Calculated properties

Q: What does r2SCAN-D4/SMD//B3LYP-D4 give for the aqueous reaction of the OH⁻ anion with Zn(OH)(H2O)2-OSn(OH)3 (a model cluster for oxides of In, Ga, Zn or Sn, including IGZO and ITO) that breaks the Zn-O bond (explicit solvation by 3 extra waters, 1 molar etchant, hydrolytic mechanism) (remark: this method missed its lab check; includes the metal's uptake of water; the metal may hold too few waters; forms with a further bridge, which can be much lower, were left out)?
A: The Gibbs energy of the transition state relative to the separated reactants (Zn-O forms and Zn-O breaks, 25 °C) is -93.2 kJ/mol and the Gibbs free energy of the product complex relative to the separated reactants at 25 °C is -117.3 kJ/mol.